crystal	system	theory	remark	defect transition level (+2/+1) above EV of ZnO [eV]	Ec − E(+2/+1), ZnO [eV]	defect level (+2/+1) above EV of a-Al2O3 [eV]	conduction band minimum of amorphous Al2O3 minus the (+2/+1) charge transition level [eV]	defect transition level (+2/0) above EV of ZnO [eV]	Ec − E(+2/0), ZnO [eV]
oxygen vacancy near the interface between amorphous Al2O3 and ZnO(11-20)	4.2 Å from interface 2 in a-Al2O3, coordinated by 3 Al	HSE	one site in one model; one charge is only metastable; not converged with the cell's size; a lower structure may be missing; this method missed its lab check	5.26	-2.74	5.59	-0.15	3.94	-1.41